Computed values

According to rev-vdW-DF2//r²SCAN+rVV10, the ligand transfer F* + SiCl4 → Cl* + SiFCl3, which hands Cl to a top Al atom (originally bonded to 6 F; already with 1 Cl in place of as many F) on α-AlF₃(011̄2) at the hexacoordinated surface site (1.92 nm² surface cell) (remark: r2SCAN+rVV10 missed its lab check on barriers) has an energy barrier from the adsorbed state of 1.75 eV, a TS energy relative to separated reactants of 1.27 eV and a reverse barrier height referenced to the adsorbed products of 0.82 eV.
According to r²SCAN+rVV10, the band of the umbrella of CH3 bonded to N (2 modes per cell) at the reacting site after the step O-Hf(C5H5)(NMe2)2* → O-HfH(C5H5)(NMe2)* + MeN=CH2 (earlier: HfCp(NMe2)3 binds at O-H and loses NMe2 as HNMe2) on alpha-cristobalite SiO₂ (101) surface carrying 4.9 × 10¹⁴ single silanols/cm² (cell area 1.6 nm²) (remark: such values missed their lab check in r2SCAN+rVV10; the product may have lower forms) has a lowest harmonic frequency in the band of 1427 cm^-1 and a highest harmonic frequency in the band of 1455 cm^-1.